{"compound": "monoclinic Au1 Sc3 Si3", "space_group": "C2/m", "system": "197Au Mössbauer spectrum", "method": "r2SCAN", "gold quadrupole splitting Δ [mm/s]": 1.67, "Au-site Vzz [×10²¹ V/m²]": 15.6, "EFG asymmetry (Au)": 0.26}
{"compound": "monoclinic Ni6 Pt1 Rh2", "space_group": "C2/m", "method": "r²SCAN with spin–orbit coupling", "Rh orbital magnetic moment (spin quantization axis along [0.72 0 1]) [Bohr magnetons]": 0.061, "Pt orbital magnetic moment (spin quantization axis along [0.72 0 1]) [Bohr magnetons]": 0.120, "m_orb(Rh) for M ∥ b [Bohr magnetons]": 0.064, "m_orb(Pt) for M ∥ b [Bohr magnetons]": 0.123}